Calculated properties

crystal & symmetry & functional & conduction-band effective mass [mₑ] \\
\hline
Li6Mn5O10 & Cm & r²SCAN+U & 6.70 \\
I6NaRb2V & C2/m, No. 12 & r²SCAN+U+rVV10 & 4.00 \\
SrTe3O8 & P42/m & DFT (r2SCAN) & 0.66 \\
AsGd2LiS2 & Immm, No. 71 & DFT (r2SCAN) & 0.39 \\
F5NiSb & P-1, No. 2 & r²SCAN+U & 3.90 \\
Cs3GeSe3 & C2/c, No. 15 & r²SCAN+rVV10 & 0.87 \\
erbium oxide fluoride (ErOF) & R-3m, No. 166 & DFT (r2SCAN) & 1.40 \\
ordered BaSe1.5S0.5 & P1, No. 1 & r²SCAN+rVV10 & 0.26 \\
gadolinium zirconate pyrochlore & - & DFT (r2SCAN) & 0.83 \\
C16H15N3OS & P-1, No. 2 & r²SCAN+rVV10 & 3.10 \\
BiBr6CsMg & P312, No. 149 & r²SCAN+rVV10 & 1.60 \\
Mn3O8V & Cmc2_1, No. 36 & r²SCAN+U & 8.50 \\